Calculated properties

Pt₆LiPd₃ (Pm)
functional: DFT-LDA
remark: doubtful: it includes the strain energy of another functional's geometry
energy of mixing ΔE_mix (reference states: Pt₃Pd₂ and Pt₃Li₂, both in space group R3̄m): -23.76 meV/atom